Computed values

Q: What does r²SCAN+rVV10 give for the band of the rock of CH3 bonded to C (mixed with the C-C stretch of CH3 bonded to C; the lower in wavenumber of 2 such; one mode per cell) at the reacting site after the step EtSH → SEt* + H* (EtSH dissociates at a bond to H) on clean Ru(0001) surface (1.0 nm² cell) (remark: the product may have lower forms)?
A: The contribution of the assigned motion to the band is 56 %.

Task: estimate the optB86b-vdW on r²SCAN geometries result for interstitial Ta in W2N in I41/amd (remark: not checked against measurements; the host's order may not be its lowest; it pushes an atom of W off its site).
Answer: solution energy of Ta relative to bulk Ta 7.37 eV

Q: What does PBE0-D3(BJ)//ωB97X-D3(BJ) give for gaseous GeCl2I (name: dichloroiodogermyl radical) (remark: not checked against measurements; probably a little low, as the bonds to iodine come out too short)?
A: The EA_v is 2.87 eV and the vertical detachment energy of the anion is 4.14 eV.

Task: estimate the r²SCAN result for a Ga atom (bonded to 4 O; 3.72 Å from the defect) at an O vacancy (charge +2; the missing O was bonded to 2 Ga and 2 Zn; nearest metals Ga at 1.8 Å, Ga at 2.4 Å, Zn at 2.5 Å, Zn at 2.8 Å and Zn at 2.8 Å) in amorphous Ga-Zn oxide (Ga:Zn = 1:1) (remark: not checked against measurements; a learned potential made the glass; includes a lasting rearrangement of the glass; without the cell's charged background, about 0.2 eV higher per unit of positive charge; with the core hole its sign may differ).
Answer: initial-state Ga 1s core-level binding energy shift relative to the Ga average in the defect-free film 0.35 eV and initial-state Ga 1s core-level binding energy shift relative to the same atom in the defect-free structure 0.45 eV

Q: What does LAK on r²SCAN geometries give for a Zn atom (bonded to 5 O; 3.70 Å from the defect) at an O vacancy (charge 0; the missing O was bonded to 3 Ga; nearest metals Ga at 1.5 Å, Ga at 1.9 Å, Ga at 2.5 Å, Ga at 3.1 Å and Ga at 3.5 Å) in amorphous oxide of Ga and Zn in the atomic ratio 5:1 (remark: such values missed their lab check; a learned potential made the glass)?
A: The QCC C_Q for Zn-67 is -22.3 MHz.

Q: What does rev-vdW-DF2//r²SCAN+rVV10 give for the reaction MoCl5 → MoCl4* + Cl* at a full inhibitor layer of acetylacetone (enol) (bound by Hacac → C5H7O2* + ½ H2; 2.7 per nm²), less one molecule per cell, on clean Co(0001) surface (1.47 nm² cell) (remark: not checked against measurements)?
A: The transition-state energy relative to the separated reactants is -3.05 eV, the activation energy from the adsorbed state is 0.94 eV and the adsorbed-product state energy with respect to the isolated reactants is -3.37 eV.

Task: estimate the CCSD(T)//ωB97X-D3(BJ) result for the gas-phase ion-pair formation e⁻ + SiH2(NHtBu) → SiH(NHtBu)⁺ + H⁻ + e⁻ (remark: not checked against measurements).
Answer: thermochemical threshold at 0 K 9.37 eV

Q: What does r²SCAN give for N on O's site next to interstitial H in alpha-quartz SiO2 in P3221 (charge +1, C1 symmetry, local vibrational mode: the only one, mainly a stretch of N-H)?
A: The fractional contribution of the defect's hydrogen atom to the kinetic energy of the mode is 0.93, the fractional contribution of the defect's nitrogen atom to the kinetic energy of the mode is 0.07 and the polar angle θ of the displacement relative to c (defect H) is 80 °.

Q: What does a collision-limit estimate on ωB97M(2)//PBE0-D3(BJ) with Lindemann falloff give for the gas-phase reaction CH3CH(CH3)NHCCH → CH3CHCH3 + CHCNH (remark: not checked against measurements)?
A: The log k upper limit (base 10, k in s⁻¹) at 300 °C and 100 Pa N2 is -7.2.

Q: What does rev-vdW-DF2 give for CHCHCHCHCCHC/Ni(111) (remark: this method missed its lab check)?
A: The ΔEf [CH4(g)/H2(g) reference] is 7.45 eV.

Task: estimate the r²SCAN+rVV10 result for a free-standing (111) film of 5 cation layers cut from polar orthorhombic (Pca21) HfO2 (polar axis c, with 2 × (O replaced by NH) on each face per 45 Å² cell) (remark: not checked against measurements; sensitive to the arrangement of H).
Answer: difference in vacuum energy level, positively poled face minus negatively poled face -1.49 eV and change in ionization potential relative to the bare film (from the bulk VBM, averaged over both surfaces) -1.34 eV

Q: What does ωB97M-V//PBE0-D3(BJ) give for the gas-phase reaction [NbF5]2 → 2 NbF5 (remark: not checked against measurements)?
A: The Δ_dissH(298 K) is 93.3 kJ/mol, the Gibbs free energy of reaction at 298 K and 1 bar is 42 kJ/mol, the Gibbs free energy of reaction at 500 K and 1 bar is 5 kJ/mol and the Gibbs free energy of reaction at 700 K and 1 bar is -30 kJ/mol.

Task: estimate the PBE0-D3(BJ)//ωB97X-D3(BJ) result for the gas-phase dissociation ZrCl3(NHtBu) → ZrCl2(NHtBu) + Cl (remark: not checked against measurements).
Answer: bond dissociation energy D_0 4.98 eV

Q: What does HSE06 at r²SCAN's lattice give for the H_i-Sc_Zr complex in monoclinic O2Zr in P21/c, #14 (charge 0, C1 symmetry, local vibrational mode: the 3rd highest of 3, a bend or wag of H across its bond to O) (remark: may lie within the host's longitudinal optical band)?
A: The harmonic vibrational frequency is 847 1/cm.

Task: estimate the harmonic transition-state theory on r²SCAN+rVV10//rev-vdW-DF2 result for the reaction NbH3Cp2* → NbH3(cyclo[CCHCHCHCH])(Cp)* + H* on Si-terminated NbSi2(10-12) (remark: the same calculation in rev-vdW-DF2 missed its lab check on barriers; the barrier may be far too high, as the path may not begin at the reactant's lowest pose).
Answer: decadic logarithm of the forward rate coefficient in s⁻¹ at 200 °C 9.6, decadic logarithm of the forward rate coefficient in s⁻¹ at 300 °C 10.2, decadic logarithm of the forward rate coefficient in s⁻¹ at 400 °C 10.5, log10 kb (s⁻¹ per site, unit coverages) at 300 °C 1.3 and log10 of the reactive uptake coefficient per gas-surface collision at T = 300 °C 0.0

Q: What does HSE give for N_S defect in a free-standing 1T-PtS2 monolayer (remark: such values missed their lab check)?
A: The (0/1+) charge transition level above the VBM is -0.15 eV, the (0/1+) charge transition level below the CBM is 2.84 eV, the charge-state transition energy E(+1/0) on the absolute vacuum scale is -7.17 eV, the (1-/0) charge transition level above the VBM is 2.24 eV, the (1-/0) charge transition level below the CBM is 0.45 eV and the charge-state transition energy E(0/-1) on the absolute vacuum scale is -4.78 eV.

Q: What does r²SCAN+rVV10 give for one CH4 molecule in amorphous SiOCN with 11% H (modelled as Si40O40N18C10H14) (at one cell's bottleneck, in a ring of 9 Si, 2 C, 4 N and 3 O atoms, centred 1.66 Å from the nearest atom of the undisturbed glass, closest contact H to H 1.79 Å, at the transition state) (remark: the glass is a bond-switching model)?
A: The 13th highest harmonic frequency of the guest (host atoms fixed) is 290 1/cm and the 14th highest harmonic frequency of the guest (host atoms fixed) is 210 1/cm.

Task: estimate the CCSD(T)//ωB97X-D3(BJ) result for the gas-phase dissociative electron attachment e⁻ + TeCl4 → TeCl3⁻ + Cl (remark: not checked against measurements).
Answer: thermochemical threshold at 0 K -1.28 eV

Q: What does harmonic transition-state theory on optB88-vdW//rev-vdW-DF2 give for H2O* + O* → 2 OH* on the Mo(321) surface (remark: the same calculation in rev-vdW-DF2 missed its lab check on barriers; no saddle, as the path falls straight to the products)?
A: The log10 of the forward reaction rate per site in s⁻¹ at unit coverages and 200 °C is 12.7, the log10 of the forward reaction rate per site in s⁻¹ at unit coverages and 300 °C is 12.5, the log10 of the forward reaction rate per site in s⁻¹ at unit coverages and 400 °C is 12.3 and the log10 kb (s⁻¹ per site, unit coverages) at 300 °C is 4.3.

Q: What does HSE06 (partly with r²SCAN force constants) + T-matrix and Boltzmann transport give for Zn on Si's site in zinc-blende GeSi in F-43m (ordered model, charge -2, no free-carrier scattering, 1e20 defects/cm³) (remark: the same calculation in r2SCAN missed its lab check on dopants that give free carriers; the real, disordered material conducts heat much less well)?
A: The phonon thermal conductivity at 300 K with mean free paths limited to 20 nm by boundary scattering is 8.03 W/(m·K), the phonon thermal conductivity at 300 K with mean free paths limited to 100 nm by boundary scattering is 16.8 W/(m·K) and the phonon thermal conductivity at 300 K with mean free paths limited to 1000 nm by boundary scattering is 32.1 W/(m·K).

Task: estimate the r²SCAN+rVV10 result for Na on In's site in free-standing monolayer InSe (remark: a further charge may be stable).
Answer: most stable charge state for EF at midgap 0.00 e

Task: estimate the transition-state theory on HSE06-D3(BJ)//r²SCAN+rVV10 result for the ligand transfer O* + SF4 → O-SF3* + F*, which hands F to a top In atom (originally bonded to 5 O) on clean bixbyite In2O3(111) (1.78 nm² cell) (remark: not checked against measurements; a lower path may exist; the ligand ends on another atom).
Answer: log10 of the kinetic constant in s⁻¹ for the adsorbed molecule passing over the barrier at 150 °C 10.3, log10 of the kinetic constant in s⁻¹ for the adsorbed molecule passing over the barrier at 250 °C 10.7 and log10 of the kinetic constant in s⁻¹ for the adsorbed molecule passing over the barrier at 350 °C 11.0

Q: What does GGA-PBEsol give for t-Hf0.5Zr0.5O2 (P42/nmc) with 9.38% N on the anion sites and 4.69% compensating O vacancies (per O site) (stress-free, one quasi-random Hf16Zr16O55N6 cell) (remark: not checked against measurements)?
A: The minimum pseudocubic lattice parameter is 5.063 Å, the intermediate pseudo-cubic cell parameter is 5.071 Å and the longest pseudocubic lattice constant is 5.120 Å.

Q: What does PBEsol ΔSCF on r²SCAN+rVV10 geometries give for a Mo atom (in Cl3MoO; bonded to O and 3 Cl, and to 2 Ir of the surface) of reacted MoOCl4 (split into Cl3MoO (on Ir) and Cl (on Ir)) on clean Ir(111) surface (coverage 0.98 per nm²) (remark: not checked against measurements; other products may be lower; less sure for a transition metal in a compound)?
A: The Mo 3d5/2 XPS chemical shift with respect to Mo bound to O and 4 Cl in gas-phase MoOCl4, aligned to the vacuum level by adding the adsorbate-free surface's work function is -4.71 eV.

Q: What does r²SCAN give for germanium (space group Fd-3m) substitutionally doped with tin to 8.1×10²⁰ atoms/cm³ (1.85 atomic percent) (periodic array of neutral dopants, at the undoped r2SCAN lattice, no spin-orbit coupling, conduction band edge taken at L) (remark: not checked against measurements)?
A: The conduction band velocity renormalization v/v_undoped at the nominal Fermi level for one electron per dopant (corrected for Brillouin-zone folding) is 1, the spectral weight of the unfolded conduction band at the hypothetical EF for n = N_dopant is 99 %, the tin admixture in the conduction band at the level reached if each dopant gave one electron is 1.5 % and the contribution of the replaced host atom to the conduction band before doping, at the Fermi level for one electron per dopant is 1.9 %.

Task: estimate the r²SCAN result for CsO6Te2 in Fd-3m, #227 (r2SCAN structure) (remark: its Fermi surface is small, so slight doping could change this greatly).
Answer: ballistic conductance per unit area across the (001) plane 0.0448 ×10¹⁵ S/m², ballistic conductance per unit area across the (110) plane 0.0492 ×10¹⁵ S/m² and ballistic conductance per unit area across the (111) plane 0.0509 ×10¹⁵ S/m²

Task: estimate the r²SCAN result for Cd-substituted ZnO in the zinc blende structure, with a Cd cation site fraction of 50% (stress-free, one quasi-random Zn24Cd24O48 cell) (remark: the same calculation in HSE06 missed its lab check).
Answer: calculated energy band gap (counting any defect levels) 0.41 eV

Q: What does B2GP-PLYP-D3(BJ)//ωB97X-D3(BJ) give for the gas-phase dissociative electron attachment e⁻ + BMe2(SiCl3) → BMe2 + SiCl3⁻ (remark: not checked against measurements)?
A: The thermochemical threshold at 0 K is 0.94 eV.

Q: What does HSE give for Mg on Si's site next to a vacancy of C in 4H-SiC in P63mc (on the hexagonal site of Si and the quasi-cubic site of C, net spin 1 μB at charge +1 and 0 μB at charge 0) (remark: such values missed their lab check)?
A: The structural relaxation energy of the q = +1 state from the atomic positions of the q = 0 state is 0.34 eV, the Huang–Rhys factor on the q = +1 potential energy surface, starting from the q = 0 structure is 5.4, the effective phonon frequency ħΩ for charge state +1 in the +1/0 configuration coordinate diagram is 53 meV, the structural relaxation energy of the q = 0 state from the atomic positions of the q = +1 state is 0.41 eV, the Huang–Rhys factor on the q = 0 potential energy surface, starting from the q = +1 structure is 6.1 and the effective phonon frequency ħΩ for charge state 0 in the +1/0 configuration coordinate diagram is 60 meV.

Task: estimate the rev-vdW-DF2 result for an ordered monolayer of the carboxylic acid C12H24O3 (R-COOH → RCOO* + H*, R = 11-hydroxyundecyl, H* on a surface anion) on bare Cu2O(111) (3.23 molecules per nm², 1 per cell) (remark: this kind of calculation missed its lab check; such tilts were far too large; a non-stoichiometric surface may be more stable; protons moved, so the layer isn't quite the equation's product; includes a rearrangement of the surface).
Answer: polar angle of the tail axis measured from the substrate normal 54 °

Q: What does HSE give for O-deficient site (V_O) with added F close to the a-Al2O3/a-SiO2 interface (0.6 Å into the amorphous Al2O3 from interface 1) (remark: one site in one model; includes a wider rearrangement of the stack; an unsure charge correction; not checked against measurements)?
A: The passivation reaction energy at the midgap Fermi level of amorphous Al2O3, chemical potential set by F2 molecules (negative if exothermic) is -6.04 eV and the reaction energy of passivation by HF with release of 1/2 H2, Fermi level at midgap of amorphous Al2O3 (negative = exothermic) is -3.13 eV.

Q: What does HSE06 ΔSCF on r²SCAN+rVV10 geometries give for a Hf atom (bonded to 10 C and 2 Cl, and to O of the surface) of intact adsorbed HfCp2Cl2 on amorphous Al2O3 with a surface OH density of 7.2 nm⁻² (coverage 0.90 per nm²) (remark: not checked against measurements; one small patch, and a learned potential made the glass; the surface is metastable, as it has a lower form; less sure for a transition metal in a compound)?
A: The core-level Hf 4f7/2 binding-energy shift (relative to Hf bonded to 2 Cl and 10 C in gaseous HfCp2Cl2) is -0.51 eV.